Computed values

| compound | space group | system | method | phonon thermal conductivity (κ_ph) [W/mK] | lattice thermal conductivity κ_l in the absence of isotopic disorder [W/mK] | lattice contribution to the thermal conductivity with 100 nm grains [W/mK] | thermal diffusivity α (lattice only) [mm²/s] | isochoric heat capacity Cv [MJ/(m³ K)] | C_v-weighted anharmonic phonon linewidth as % of frequency |
|---|---|---|---|---|---|---|---|---|---|
| ZnIn2SnO6 | R3 | at 600 K | r2SCAN meta-GGA | 3.4 | 3.4 | 2.6 | 1.1 | 3.22 | 4.7 |